DFT results

Formula, Space group, System, Functional, Remark, Result
Ba1 Mg6 Zn2, P2/m, -, vdW-DF-cx, -, total magnetic moment per atom 0.00 μ_B/atom
Ir1 O6 Y2, P2₁/c, -, r2SCAN, -, ρ 6.60 g/cm3; decomposition energy (negative if stable) 38 meV per atom; cohesive energy 6.07 eV/atom
Hf7 O16 Sr2, R3̄, -, the Bethe-Salpeter equation for an X-ray absorption spectrum (on r2SCAN's bands), at one of O's 4 sites, X-ray absorption cross section at the first maximum of the oxygen K edge from the Bethe–Salpeter equation 2.00 Mb
monoclinic sodium nickel dioxide, -, -, r2SCANh, -, calculated band-gap energy 1.71 eV
Al1 B6 V2, P6/mmm, -, r2SCAN, -, G-modulus 203 GPa; modulus of elasticity 475 GPa
As1 S1 Sc2, R3̄m, -, r2SCAN, -, ρ 4.27 g/cm3; decomposition energy (negative if stable) 6 meV per atom; cohesive energy 5.34 eV/atom; density of states at the Fermi energy 0.37 per eV per atom
As2 Co1 O6, P3̄1m, -, r2SCAN, -, total magnetic moment per atom 0.00 μ_B/atom
Lu4 O9 Sr3, R32, -, r2SCAN, -, volume 15.3 Å³ per atom
As1 Be1 P1 Sn1, Cc, -, an optimally tuned hybrid (PBE-based), -, tuned SR EXX fraction 24.2 %; spread of the Wannier function used for tuning 7.16 Å²
Cd1 Ni2 O6 Te1, R3, -, "r2SCAN+U, with HSE06's ε∞", -, "maximum thickness-mode coupling k_t² for longitudinal bulk acoustic waves 1.2 %; largest g_33 over all crystal orientations 47.3 mV m/N; highest thin-film figure of merit for energy harvesting (e31,f²/ε) 5.3 GPa; largest squared coupling factor of the thickness-shear mode 4.3 %"
Sb1 Sr1, P6̄2m, -, QSGW, -, calculated band-gap energy 0.80 eV
Os4 Pa1 Sc3, Im3̄m, spin-orbit: if heavy, "derived from Eliashberg theory (on r2SCAN's linear response, with PBEsol's spin-orbit correction)", -, clean-limit depairing current density 0.00 MA/cm²